* 4H-silicon carbide, Ba dopant on a C site, 4H, C(h) site, charge state +2, 2 unpaired electrons, free-carrier scattering neglected, defect concentration 1×10²⁰ cm⁻³, directionally averaged: PBEsol (partly with r2SCAN force constants) + T-matrix and Boltzmann transport (remark: the same calculation in r2SCAN missed its lab check on dopants that give free carriers; the defect's scattering is probably a little low; leaves out scattering by the defect's spin or reorientation; from a small supercell, whose images affect the defect strongly; sensitive to a small gap between the defect's levels) reduction of the lattice thermal conductivity at 300 K 74 %, added thermal resistivity at 300 K 6.6 m K/kW
* zinc-blende Ge0.5Si0.5, Rh dopant on a Ge site, ordered model, charge q = 0, spin moment 1 μB per defect, n_def = 1×10²⁰ cm⁻³: HSE06 (partly with r2SCAN force constants) + T-matrix and Boltzmann transport (remark: the same calculation in r2SCAN missed its lab check; leaves out scattering by the defect's spin or reorientation; rough, as its electronic state depends on the k-points; the real, disordered material conducts heat much less well) reduction of the lattice thermal conductivity at 300 K 78 %, added thermal resistivity at 300 K 26 m K/kW
* diamond (carbon), substitutional La, charge state q = 0, spin S = 1/2, defect density 1×10²⁰ cm⁻³: r2SCAN + T-matrix and Boltzmann transport (remark: this method missed its lab check; leaves out scattering by the defect's spin or reorientation; rough, as its electronic state depends on the k-points; the force constants are rough) reduction of the lattice thermal conductivity at 300 K 85 %, added thermal resistivity at 300 K 2.4 m K/kW
* beta-gallium(III) oxide, Mo dopant on a Ga site, fourfold-coordinated Ga site, charge +1, 2 unpaired electrons, without scattering by free carriers, 1×10²⁰ defects per cm³, averaged over crystal directions: r2SCAN + T-matrix and Boltzmann transport (remark: this method missed its lab check on dopants that give free carriers; the defect's scattering is probably a little low; leaves out scattering by the defect's spin or reorientation; probably a little high, from the phonon mesh) reduction of the lattice thermal conductivity at 300 K 30 %, added thermal resistivity at 300 K 23 m K/kW